{"formula": "TlCsBr2", "sg": "No. 166", "case": "neutral Cs(Tl), 28-atom supercell, referenced to the pure elements", "xc": "DFT-r2SCAN", "formation energy [eV]": -2.08}
{"formula": "HfTiIr2Co2Zn2", "sg": "P-4m2", "case": "neutral Zn-on-Hf antisite, 32-atom cell, from the pure elements", "xc": "DFT-HSE06", "remark": "doubtful: it includes the strain energy of another functional's geometry", "formation energy [eV]": 2.30}
{"formula": "Mg2Y2Cu", "sg": "C2/c", "case": "neutral Cu-on-Y antisite, 30-atom cell, from the pure elements", "xc": "DFT-r2SCAN", "formation energy [eV]": 1.12}
{"formula": "Ca2Al2Se5", "sg": "P-3m1", "case": "neutral Se interstitial, 36-atom cell, from the pure elements", "xc": "optB88-vdW", "remark": "doubtful: it includes the strain energy of another functional's geometry", "formation energy [eV]": 1.96}
{"formula": "Sn3In3Y10", "sg": "No. 189", "case": "neutral V(Y) (next to 3 In, 3 Sn and 2 Y), 32-atom supercell, referenced to the pure elements", "xc": "r2SCAN+rVV10", "formation energy [eV]": 3.03}
{"formula": "CaCu6Si2", "sg": "P4/mmm", "case": "neutral Si-on-Cu antisite (6-fold site), 36-atom cell, from the pure elements", "xc": "DFT-HSE06", "remark": "doubtful: it includes the strain energy of another functional's geometry", "formation energy [eV]": 0.05}
{"formula": "AlIn4CuO8", "sg": "No. 216", "case": "neutral V(O) (next to 1 Al), 28-atom supercell, referenced to the pure elements", "xc": "DFT-PBEsol", "formation energy [eV]": 3.80}
{"formula": "Zn2PBr", "sg": "No. 122", "case": "neutral H(i), 32-atom supercell, referenced to the pure elements", "xc": "DFT-PBEsol", "formation energy [eV]": 1.63}
{"formula": "ZrPd5Ag2", "sg": "I4/mmm", "case": "neutral Ag-on-Zr antisite, 32-atom cell, from the pure elements", "xc": "DFT-HSE06", "remark": "doubtful: it includes the strain energy of another functional's geometry", "formation energy [eV]": 3.23}
{"formula": "ordered Hf0.75Zr0.25S1.75Se0.25", "sg": "No. 6", "case": "neutral V(S) (site 4 of 7), 24-atom supercell, referenced to the pure elements", "xc": "MACE-MPA-0+D3(BJ) (machine-learned potential)", "formation energy [eV]": 3.83}
{"formula": "Al7Ti6", "sg": "No. 166", "case": "neutral Al(Ti) (16-fold site), 52-atom supercell, Ti-rich conditions", "xc": "DFT-r2SCAN", "formation energy [eV]": 2.16}
{"formula": "Y4N2S2Se", "sg": "No. 12", "case": "neutral Se(S), 27-atom supercell, referenced to the pure elements", "xc": "DFT-PBEsol", "formation energy [eV]": 0.43}
{"formula": "Pd5V3", "sg": "No. 65", "case": "neutral Vac(V) (next to 8 Pd and 4 V), 32-atom supercell, V-rich conditions", "xc": "MACE-MPA-0 (machine-learned potential)", "formation energy [eV]": 1.60}
{"formula": "Cd5S2SeTe2", "sg": "Cm", "case": "neutral Se-on-S antisite (site 1 of 2), 30-atom cell, from the pure elements", "xc": "DFT-r2SCAN", "formation energy [eV]": 0.08}
{"formula": "Ga2Zr5Sb", "sg": "No. 69", "case": "neutral V(Ga), 32-atom supercell, referenced to the pure elements", "xc": "DFT-r2SCAN", "formation energy [eV]": 2.96}
{"formula": "ordered Cd0.6Zn0.4S0.4Te0.6", "sg": "No. 8", "case": "neutral V(S) (next to 3 Cd and 1 Zn), 30-atom supercell, referenced to the pure elements", "xc": "DFT-HSE06", "remark": "doubtful: it includes the strain energy of another functional's geometry", "formation energy [eV]": 3.31}